Computed values

We ran HSE06 on Hg substituting for Tl in Tl3CO3F (space group P63/m) (1 in 12) (remark: doubtful) and found that its total magnetization of the cell is 0.000 μB and its largest atomic spin magnetic moment is 0.000 μB.
When a neutral zinc antisite on the lanthanum site (site 1 of 2) in La₃ZnO₆ (lanthanum zinc oxide) (space group Cmc2₁, #36) (40-atom supercell) is calculated with HSE06, the DOS within ~0.4 eV of EF is 0.716 states/eV per atom.